Q: What does HSE06 (relaxed in HSE06) give for the V_O-2H complex in a-InGaZnO with In:Ga:Zn = 2:1:1 (8 sites able to capture electrons sampled, EF − E_CBM = 0) (remark: a learned potential made the glass; not checked against measurements)?
A: The fraction of sites for which q = +2 is the stable charge state is 100 %.